- (111) SrF2 surface, reaction Sr* + 2 F* + 2 HNMe2(g) → Sr vacancy + Sr(NMe2)2(g) + 2 HF(g) at a top Sr atom (originally bonded to 7 F), 1.29 nm² cell: ωB97M-V//r2SCAN+rVV10 (remark: r2SCAN+rVV10 missed its lab check on which materials etch) overall reaction energy per atom removed 10.31 eV
- MnCl2(10-14), reaction Mn* + 2 Cl* + 2 HNMe2(g) → Mn vacancy + Mn(NMe2)2(g) + 2 HCl(g) at a top Mn atom (originally bonded to 5 Cl), 1.58 nm² cell: ωB97M-V//r2SCAN+rVV10 (remark: r2SCAN+rVV10 missed its lab check on which materials etch) overall reaction energy per atom removed 6.02 eV
- amorphous AlF3, reaction Al* + 3 F* + CO(g) → Al vacancy + AlF3(CO)(g) at a top Al atom (originally bonded to 5 F), 1.39 nm² cell: HSE06-D3(BJ)//r2SCAN+rVV10 (remark: not checked against measurements; one site of one small amorphous model) overall reaction energy per atom removed 3.24 eV
- ScF3(100) at its fivefold site, reaction Sc* + 3 F* + 3 CH3COOH(g) → Sc vacancy + Sc(CH3COO)3(g) + 3 HF(g) at a top Sc atom (originally bonded to 5 F), 1.62 nm² cell: RPBE//r2SCAN+rVV10 (remark: r2SCAN+rVV10 missed its lab check on which materials etch; includes a rearrangement of the surface; the vacancy's form may be peculiar to r2SCAN+rVV10) overall reaction energy per atom removed 4.71 eV
- fluorinated rutile SnO2(110) (9.3 F/nm²), reaction Sn* + 4 F* + 2 HBr(g) → Sn vacancy + SnF2Br2(g) + 2 HF(g) at a top Sn atom (originally bonded to 5 O and 1 F), 1.29 nm² cell: r2SCAN+rVV10 (remark: this method missed its lab check on which materials etch; sensitive to the slab's thickness) overall reaction energy per atom removed 4.79 eV
- surface-fluorinated bixbyite Y2O3(111) (F coverage: 3.1 atoms/nm²), reaction Y* + 3 F* + H2(g) → Y vacancy + YHF2(g) + HF(g) at a top Y atom (originally bonded to 3 O and 3 F), 1.94 nm² cell: HSE06-D3(BJ)//r2SCAN+rVV10 (remark: r2SCAN+rVV10 missed its lab check on which materials etch) overall reaction energy per atom removed 10.78 eV
- LaCl3(10-10), reaction La* + 3 Cl* + 3 HBr(g) → La vacancy + LaBr3(g) + 3 HCl(g) at a top La atom (originally bonded to 8 Cl), 1.96 nm² cell: RPBE//r2SCAN+rVV10 (remark: r2SCAN+rVV10 missed its lab check on which materials etch) overall reaction energy per atom removed 2.08 eV
- PbF2(111) in the β phase, reaction Pb* + 2 F* + 2 HI(g) → Pb vacancy + PbI2(g) + 2 HF(g) at a top Pb atom (originally bonded to 7 F), 1.35 nm² cell: r2SCAN+rVV10 (remark: this method missed its lab check on which materials etch; may include a rearrangement of the surface; the vacancy's form may be peculiar to r2SCAN+rVV10) overall reaction energy per atom removed 1.44 eV
- (100) surface of β-ZrF4 with one ZrF4 unit added, reaction Zr* + 4 F* + 3 Si(CH3)3(OCH3)(g) → ZrF(OCH3)3(g) + 3 SiF(CH3)3(g) at the added Zr atom (originally bonded to 6 F), 1.54 nm² cell: rev-vdW-DF2//r2SCAN+rVV10 (remark: r2SCAN+rVV10 missed its lab check on which materials etch) overall reaction energy per atom removed 1.09 eV
- (001) SnF4 surface, reaction Sn* + 4 F* + 2 C2H6(g) → Sn vacancy + SnF2(C2H5)2(g) + 2 HF(g) at a top Sn atom (originally bonded to 6 F), 1.65 nm² cell: RPBE//r2SCAN+rVV10 (remark: r2SCAN+rVV10 missed its lab check on which materials etch) overall reaction energy per atom removed 2.56 eV
- fluorinated monoclinic ZrO2(-111), with 18.0 F per nm², reaction Zr* + 4 F* + 4 Zn(C2H5)2(g) → Zr vacancy + Zr(C2H5)4(g) + 4 ZnF(C2H5)(g) at a top Zr atom (originally bonded to 6 F; already out on the surface, 6.4 Å from its lattice site), in a rebuilt form of the surface, 1.33 nm² cell: HSE06-D3(BJ)//r2SCAN+rVV10 (remark: r2SCAN+rVV10 missed its lab check on which materials etch; the surface has many rebuilt forms, and lower ones may exist; the surface is metastable, as it has a lower form) overall reaction energy per atom removed 7.43 eV
- exposed (100) plane of delta-phase ZnCl2, reaction Zn* + 2 Cl* + 2 H2O(g) → Zn vacancy + Zn(OH)2(g) + 2 HCl(g) at a top Zn atom (originally bonded to 4 Cl), 1.82 nm² cell: ωB97M-V//r2SCAN+rVV10 (remark: r2SCAN+rVV10 missed its lab check on which materials etch) overall reaction energy per atom removed 4.51 eV
- (110) NiF2 surface, reaction Ni* + 2 F* + 2 CH3OH(g) → Ni vacancy + Ni(OCH3)2(g) + 2 HF(g) at a top Ni atom (originally bonded to 5 F), 1.20 nm² cell: RPBE//r2SCAN+rVV10 (remark: r2SCAN+rVV10 missed its lab check on which materials etch) overall reaction energy per atom removed 2.86 eV